First-principles data

With r²SCAN, we obtain for the point defect V_Zn^{×} (site 1 of 2) in CdZnS2 in Pmm2, no. 25 (24-atom supercell) a mean outward NN displacement Δr around the defect of 0.054 Å and a greatest distance moved by any host atom of 0.152 Å.